According to r2SCAN, O-deficient site (V_O) with added H close to the a-HfO2/a-Al2O3 interface (0.9 Å into the a-HfO2 from interface 1) (remark: one site in one model; its depth differs with its charge; not checked against measurements) has an energy to release H to an interstitial site 5.8 Å into amorphous HfO2, Fermi level at the CBM of amorphous HfO2 of 0.66 eV.